Calculations on TlAuI$_6$ (C2/m) with GGA-PBEsol yield an atomic volume of 38 Å^3/atom.
Calculations on the (11-20) surface of SrNiCu2 (R3m) (8.2 Å film) with AM05 yield an electronic DOS in a window of about ±0.2 eV centered on the Fermi energy of 0.458 states/eV per atom.
Calculations on YSc$_2$Al (P4mm) with r2SCAN meta-GGA yield an electronic DOS in a window of about ±0.2 eV centered on the Fermi energy of 1.140 states/eV per atom and an average band velocity magnitude at E$_F$ of 2.090 10⁵ m/s.
With GGA-PBEsol, we obtain for the (001) surface of Co2Ag2Cu3 (C2/m) (11.8 Å film) a surface energy σ of 1.4 J/m².
With GGA-PBEsol, we obtain for a neutral native rubidium interstitial (Rb$_\text{i}$) in RbNaPtF$_6$ (P312) (27-atom cell) a total spin magnetic moment of the cell of 1 μ_B and a largest local magnetic moment (spin contribution) of 0.204 μ_B.
With GGA-PBEsol, we obtain for an indium dopant on a zinc site (InZn) (4-fold site) in Ba$_2$MgZn$_3$Si$_4$ (P$\bar{4}$m2) (1 in 12) a ΔE$_{sub}$ of -0.1 eV.
Calculations on an AuAg$_5$(10$\bar{1}$0) slab (P$\bar{6}$2m) (17.1 Å film) with GGA-PBEsol (remark: doubtful) yield an electronic DOS in a window of about ±0.2 eV centered on the Fermi energy of 0.263 states/eV per atom.
Calculations on a neutral hydrogen interstitial defect (H$_\text{i}$) in Sr$_2$Pd$_4$P$_3$Sb (P$\bar{4}$m2) (30-atom cell, from the pure elements) with GGA-PBEsol yield a defect formation energy of 0.2 eV.
Calculations on a slab cut parallel to the (11$\bar{2}$0) plane of Ba$_2$Pt (about 9 Å thick, with Cu for the outermost Pt) with sX-LDA (remark: doubtful: this k-mesh is coarse for a metal) yield a WF of 2.6 eV.
Calculations on a sheet of MoReS2Se2 (Pm) (2 layers) with r2SCAN+D3(BJ) yield an energy of cleavage of 0.5 J/m².
With HISS, we obtain for Sc$_5$C (R$\bar{3}$m) an electronic DOS in a window of about ±0.4 eV centered on the Fermi energy of 0.853 states/eV per atom.
With rVV10, we obtain for Nb$_2$AgF$_{12}$ (P$\bar{1}$) a lowest zone-center optical phonon frequency (negative if imaginary) of 51.97 cm-1.
Calculations on an ordered Mg$_{0.5}$Zn$_{0.5}$S(110) slab (I$\bar{4}$2d) (5.9 Å film) with HISS yield an ionisation energy of 7.2 eV.
Calculations on the (100) surface of NbSn2 (I4/mmm) (3.6 Å film) with AM05 (remark: doubtful: it includes the strain energy of another functional's geometry) yield a surface energy σ of 1.5 J/m².
With GGA-PBEsol, we obtain for Cs2AuBr7 (I4/mmm) an atomic volume of 35 Å^3/atom.
Calculations on a copper dopant on a silver site (CuAg) (5-fold site) in BaAg$_3$Sn (I4mm) (1 in 15) with r2SCAN+D3(BJ) yield a ΔE$_{sub}$ of 0.3 eV.
Calculations on a two-dimensional crystal of Pt$_2$PdSe$_6$ (P$\bar{3}$1m) (2 layers) with r2SCAN+rVV10 yield an ionisation energy of 5.2 eV.
Calculations on MoVTe$_4$ (P$\bar{3}$m1) with r2SCAN+rVV10 yield a largest local magnetic moment (spin contribution) of 1.242 μ_B.
With rVV10, we obtain for a two-dimensional crystal of AsSe$_2$ (C2/m) (1 layer) a calculated E$_{gap}$ of 0.8 eV.
Calculations on a lead dopant on a tantalum site (PbTa) in M'-YTaO$_4$ (1 in 4) with r2SCAN meta-GGA yield a total spin magnetic moment of the cell of 1 μ_B and a largest local magnetic moment (spin contribution) of 0.251 μ_B.
With GGA-PBEsol, we obtain for the (11-20) surface of Mg2SeTe (P3m1) (13.2 Å film) a calculated E$_{gap}$ of 2.3 eV.
Calculations on a phosphorus dopant on a sulfur site (PS) (site 3 of 6) in Bi$_3$InS$_6$ (Cm) (1 in 18) with r2SCAN+D3(BJ) yield a lattice constant a of 6.847 Å, a lattice parameter b of 3.942 Å, a unit-cell parameter c of 18.64 Å, an avg. dopant–NN distance (3 neighbors) of 2.702 Å and a per-atom volume change ΔV/V$_0$ of -0.740 %.
With HSEsol, we obtain for VPtGa (I4mm) a calculated E$_{gap}$ of 0.0 eV.
Calculations on the (11-20) surface of Co2Ni2InSb (P-6m2) (6.4 Å film) with HSE06 hybrid DFT (remark: not the ground state) yield an electronic DOS in a window of about ±0.2 eV centered on the Fermi energy of 0.186 states/eV per atom, a spin polarisation near the Fermi level of 6.92 % and a largest local magnetic moment (spin contribution) of 2.070 μ_B.